| Crystal | System | Theory | Remark | Result |
|---|---|---|---|---|
| CoSi2 | close-packed step with a triangular microfacet (type B) between (111) terraces, fluorite structure, unreconstructed, full Si-Co-Si trilayer termination, single-layer step on vicinal (221), terrace width 10.8 Å, second most stable edge in PBEsol at midpoint chemical potentials, lowest-coordinated edge atom 4-fold Si, 1 excess Si per period relative to bulk and terraces | RPBE on rescaled PBEsol geometries | the same calculation in r2SCAN+rVV10 missed its lab check | step formation energy per period at chemical potentials midway between the elemental limits 1048 meV; step energy per unit length at chemical potentials midway between the pure-element limits 275.3 meV/Å; step formation energy per period in the Co-rich limit (μ_Co of pure Co) 1366 meV; step formation energy per period in the Si-rich limit (μ_Si of pure Si) 730 meV |
| electron-attachment-induced cleavage of vapor-phase GaOCl into neutral GaO and the atomic chlorine anion | - | PBE0-D3(BJ)//ωB97X-D3(BJ) | not checked against measurements | 0 K thermochemical limit for the reaction 0.11 eV |
| β-Si3N4 (0001) surface without adsorbates | N atom (in C4H11NSi; bonded to 2 C and Si, and to Si of the surface) of reacted SiMe3(NMe2) (split into C4H11NSi (on N and Si), H (on N) and CH3 (on Si)), adsorbate coverage of 0.67 per nm² | PBEsol ΔSCF on r2SCAN+rVV10 geometries | its lab check passed, but had no case like this; the surface is metastable, as it has a lower form; other products may be lower | N 1s BE (vs. E_vac of the adsorbate-free surface, one-point calibration to experiment) 406.61 eV; N 1s core-level shift with respect to the substrate line 3.79 eV |
| gas-phase dissociative ionization e⁻ + SnCl(OEt) → SnCl⁺ + OEt + 2 e⁻ | - | B2GP-PLYP-D3(BJ)//ωB97X-D3(BJ) | not checked against measurements; a structure keeps a stray imaginary mode | 0 K thermochemical limit for the reaction 10.65 eV |
| bare Cu(100) | reaction HfCl4 → HfCl3* + Cl* at a full inhibitor layer of (dimethylamino)trimethylsilane (bound by SiMe3(NMe2) → SiC5H14N* + ½ H2; 2.0 per nm²), 1.01 nm² cell | r2SCAN+rVV10 | the inhibitors move aside, over an unknown barrier | TS bond length of the reacting Hf–Cl pair 3.53 Å; TS bond length of the reacting Cl–Cu pair 2.28 Å |
| the gas-phase dissociative ionization e⁻ + RhCp(CO)(PH3) → RhCp(CO) + PH3⁺ + 2 e⁻ | - | B2GP-PLYP-D3(BJ)//ωB97X-D3(BJ) | not checked against measurements; a ground state's spin is unsure | 0 K thermochemical limit for the reaction 11.96 eV |
| second intermediate in the aqueous cleavage of the Si-N bond of Si(NH2)2(OH)-NHSiH3 (a cluster model of silicon nitride) by HF with acetic acid | 3 further explicit waters, etchant at 1 mol/L, its parts already together, associative path; at this point: adduct | ωB97M-V/SMD//B3LYP-D4 | - | Si-N WBO (bond to leaving group) 0.80; net atomic charge of the silicon centre from intrinsic atomic orbitals 1.84 e; IAO-derived partial atomic charge on the N being displaced -1.19 e; Wiberg bond index (WBI) for the new Si-F bond 0.57 |
| gas-phase dissociative electron attachment e⁻ + InMe(OiPr) → InMe⁻ + OiPr | - | CCSD(T)//ωB97X-D3(BJ) | not checked against measurements | 0 K thermochemical limit for the reaction 1.82 eV |
| amorphous SiO2 of ordinary density, built by bond switching | one Kr atom, at one cell's bottleneck, in a ring of 8 Si and 8 O atoms, centred 2.04 Å from the nearest atom of the undisturbed glass, closest contact Kr to O 2.70 Å | PBE0-D3(BJ) on r2SCAN+rVV10 geometries | the same calculation in r2SCAN+rVV10 missed its lab check on average over such films; the glass is a bond-switching model | permeation barrier (highest point on the lowest-barrier path through the glass, relative to the free gas) 1.73 eV; percolation barrier for diffusion through the glass, measured from the deepest site 2.00 eV |
| gas-phase ion-pair formation e⁻ + SiF(OMe)2 → Si(OMe)2⁺ + F⁻ + e⁻ | - | ωB97M-V//ωB97X-D3(BJ) | not checked against measurements | 0 K thermochemical limit for the reaction 9.62 eV |
| OH occupying one selenium site in suspended monolayer InSe | - | r2SCAN+rVV10 | not checked against measurements | formation energy when neutral (from O2 gas, H2 gas and solid Se) -0.60 eV |
| gaseous SeF4 | name: selenium tetrafluoride | ωB97X-D3(BJ) | - | shortest centre–ligand Se–F bond distance 1.692 Å; longest Se–F distance from the central atom to a ligand 1.775 Å; θ_min(F–Se–F) 86 °; maximum F-Se-F angle 168 ° |